Crystal & Symmetry & Case & Theory & Result \\
\hline
Mn$_{2}$YGe$_{2}$ & I4/mmm & - & HISS & min. optical phonon freq. at Γ (imag. as negative) 124.0 1/cm \\
YLiSe2 & P-3m1 & - & PBEsol & min. optical phonon freq. at Γ (imag. as negative) 123.9 1/cm; average electronic part of the relative permittivity 7.431; mean phonon thermal conductivity κ$_{ph}$ at a temperature of 300 K 2.806 W/(m K); phonon thermal conductivity perpendicular to the c-axis at 300 K 3.475 W/(m K); n$_{∞}$ (orientational average) 2.726; birefringence (n$_{e}$ − n$_{o}$) -0.280 \\
TiTa$_{2}$Si$_{2}$C$_{5}$ & P3m1 & -4.5% (11$\bar{2}$0) biaxial strain, out-of-plane dimension fixed & PBEsol & min. optical phonon freq. at Γ (imag. as negative) 32.77 1/cm \\
AlPtV & F$\bar{4}$3m & - & PET-MAD-S 1.6 (machine-learned potential) & min. optical phonon freq. at Γ (imag. as negative) 226.5 1/cm \\